When CuHfSi (P4/nmm) is calculated with r2SCAN, the DOS(E_F) (with SOC) is 0.31 per eV per atom and the E_coh with spin-orbit coupling is 5.50 eV atom⁻¹.
When HfCr3Pt12 (P4/mmm) is calculated with r2SCAN, the DOS(E_F) (with SOC) is 1.12 per eV per atom and the E_coh with spin-orbit coupling is 5.41 eV atom⁻¹.
When NiSnTe (Pca21) is calculated with r2SCAN, the DOS(E_F) (with SOC) is 0.20 per eV per atom.
We ran r2SCAN+rVV10 on Sb4TeY5 (I4/mmm) and found that its DOS(E_F) (with SOC) is 0.21 per eV per atom.
We ran r2SCAN on Ag4Au4Sb (I4/mmm) and found that its DOS(E_F) (with SOC) is 0.30 per eV per atom.
We ran r2SCAN on CuMgPt2 (Cmmm) and found that its DOS(E_F) (with SOC) is 0.36 per eV per atom and its E_coh with spin-orbit coupling is 4.49 eV atom⁻¹.
When Ca2Ir3GaGe4 (P-4m2) is calculated with r2SCAN, the DOS(E_F) (with SOC) is 0.49 per eV per atom.
When Ir5Mo2Pd (Amm2) is calculated with r2SCAN, the DOS(E_F) (with SOC) is 0.67 per eV per atom.